Computed values

According to optB88-vdW, scheelite hafnium germanate has a formation energy per atom of -2.82 eV/atom.